Calculated properties

monoclinic ordered Ge₀.₅Si₀.₅O₂ [C2] by DFT-PBE -> average distance d_avg from Ge to the 4 nearest atoms 1.755 Å